Simulation summary

## CdSiF6 (space group Fm-3m, no. 225)
DFT-LDA results
remark: doubtful
hole eff. mass (directional harmonic avg.): 3.617 m_0

## InGeS3 (space group P-31m)
mTASK results
hole eff. mass (directional harmonic avg.): 0.493 m_0

## ordered BiAl0.75Ga0.25O3 (space group P-1, no. 2)
r2SCAN meta-GGA results
hole eff. mass (directional harmonic avg.): 1.681 m_0

## ordered SrSn2Te2.5S0.5 (space group C2/m, no. 12)
revTPSS results
hole eff. mass (directional harmonic avg.): 0.122 m_0

## kesterite-type Li2CuPS4
r2SCAN meta-GGA results
hole eff. mass (directional harmonic avg.): 1.384 m_0
ω_max(Γ) of the simulation cell: 510.6 cm-1

## ordered In0.2Al0.8Sb (space group R3m, no. 160)
r2SCAN meta-GGA results
hole eff. mass (directional harmonic avg.): 0.203 m_0

## Sr2AlBiO6 (space group I4/m)
TASK results
remark: doubtful
hole eff. mass (directional harmonic avg.): 1.272 m_0

## Sr4SeSBr4 (space group C2/m)
rVV10 results
hole eff. mass (directional harmonic avg.): 0.872 m_0
Hill shear modulus: 11.82 GPa
Hill-averaged Young's modulus: 30.23 GPa
ω_max(Γ) of the simulation cell: 204.6 cm-1
mixing energy relative to Sr2SeBr2 and Sr2SBr2 in the R-3m structure: 2.669 meV per atom
Poisson's ratio (Voigt–Reuss–Hill average): 0.279

## Ca2ZrSnN4 (space group P2/m, no. 10)
r2SCAN meta-GGA results
hole eff. mass (directional harmonic avg.): 0.430 m_0

## BeCdHgSe3 (space group P3m1, no. 156)
r2SCAN meta-GGA results
hole eff. mass (directional harmonic avg.): 0.222 m_0

## ZnHfN2 (space group I-42d, no. 122)
TASK results
remark: doubtful
hole eff. mass (directional harmonic avg.): 1.315 m_0

## lithium metasilicate (space group Cc, no. 9)
TASK results
remark: doubtful
hole eff. mass (directional harmonic avg.): 7.846 m_0

## Ag2AlBTe2Se2 (space group C2, no. 5)
TASK results
remark: doubtful
hole eff. mass (directional harmonic avg.): 0.736 m_0

## cesium cyanide (space group Pmmn, no. 59)
optB88-vdW results
remark: doubtful
hole eff. mass (directional harmonic avg.): 1.997 m_0

## LuZnAsO (space group P4/nmm, no. 129)
r2SCAN meta-GGA results
remark: doubtful
hole eff. mass (directional harmonic avg.): 0.361 m_0

## CaCd2ZnO4 (space group Imma, no. 74)
r2SCAN meta-GGA results
remark: doubtful
hole eff. mass (directional harmonic avg.): 0.836 m_0

## KHBrI (space group Pm, no. 6)
DFT (PBEsol) results
hole eff. mass (directional harmonic avg.): 0.618 m_0
Hill shear modulus: 2.49 GPa
Hill-averaged Young's modulus: 6.63 GPa
Poisson's ratio (Voigt–Reuss–Hill average): 0.330
longitudinal wave velocity of the polycrystalline aggregate: 1.887 km/s

## ordered ZrSe0.75S1.25 (space group Cm, no. 8)
GFN1-xTB (tight binding) results
remark: doubtful: it relaxed to a cell whose proportions differ from the given one's by over 8%
hole eff. mass (directional harmonic avg.): 0.640 m_0
Hill shear modulus: 14.59 GPa
Hill-averaged Young's modulus: 39.14 GPa
Poisson's ratio (Voigt–Reuss–Hill average): 0.341

## SbAsO4 (space group I41/a, no. 88)
DFT (PBEsol) results
hole eff. mass (directional harmonic avg.): 1.017 m_0

## Ca2AlNbO6 (space group I4/m, no. 87)
HSE06 hybrid DFT results
remark: doubtful
hole eff. mass (directional harmonic avg.): 1.674 m_0

## Cu3NbSeTe3 (space group R3m, no. 160)
HLE17 results
hole eff. mass (directional harmonic avg.): 0.512 m_0

## As2OSeS (space group P1, no. 1)
rVV10 results
hole eff. mass (directional harmonic avg.): 0.347 m_0
Hill shear modulus: 11.16 GPa
Hill-averaged Young's modulus: 28.23 GPa
ω_max(Γ) of the simulation cell: 656.6 cm-1
Poisson's ratio (Voigt–Reuss–Hill average): 0.266

## Mo3SiGe5 (space group C2)
HISS results
remark: doubtful
hole eff. mass (directional harmonic avg.): 0.497 m_0

## LuBiO4 (space group P2/c)
DFT (PBEsol) results
remark: doubtful
hole eff. mass (directional harmonic avg.): 1.087 m_0

## Mg2Ga2Se3Te2 (space group P-3m1, no. 164)
rev-vdW-DF2 results
hole eff. mass (directional harmonic avg.): 0.346 m_0
Hill shear modulus: 19.87 GPa
Hill-averaged Young's modulus: 49.89 GPa
elastic constant C11: 77.79 GPa
elastic constant C12: 28.31 GPa

## PbZn3STe3 (space group R3m, no. 160)
r2SCAN meta-GGA results
hole eff. mass (directional harmonic avg.): 0.339 m_0

## Fr2Ga2P2O (space group C2/m, no. 12)
r2SCAN+D3(BJ) results
hole eff. mass (directional harmonic avg.): 1.871 m_0

## K2PbSnCl6 (space group R3, no. 146)
HLE17 results
hole eff. mass (directional harmonic avg.): 0.774 m_0

## SrTiIrIn (space group F-43m, no. 216)
DFT (PBEsol) results
hole eff. mass (directional harmonic avg.): 0.446 m_0

## Li2BaTe2 (space group I4/mmm, no. 139)
SCAN+rVV10 results
hole eff. mass (directional harmonic avg.): 0.523 m_0

## ScNaTe2 (space group P-421m, no. 113)
MS-B86bl results
hole eff. mass (directional harmonic avg.): 0.395 m_0

## LiScSSe (space group P3m1, no. 156)
DFT-LDA results
hole eff. mass (directional harmonic avg.): 0.387 m_0